DFT results

Compound & Symmetry & System & Theory & Remark & Isotropic ⁵⁷Fe hyperfine coupling constant A_iso [MHz] & Axial component T of the ⁵⁷Fe hyperfine tensor (A∥ = a_iso + 2T) [MHz] \\
\hline
4H-carborundum & P6_3mc & Si-site Fe, 4H polytype, charge +1, spin 3/2, on the hexagonal site of Si, about C3v symmetry, nucleus: Fe with 4 C at 1.94 to 1.95 Å, part of the defect and with the most spin & DD-PBE0 on HSE06 geometries & transition-metal guests' couplings missed their lab check; the ground state is unsure; the orbital term is left out, and may be large & -8.57 & 3.49 \\